DFT results

## gaseous TaCl4(Me-amd)⁻, doublet, anion of: tetrachloro(N,N'-dimethylacetamidinato)tantalum
ωB97X-D3(BJ) results
smallest ∠(Cl–Ta–N): 87 degrees
widest Cl–Ta–N angle: 150 degrees
N–Ta–N angle: 60 degrees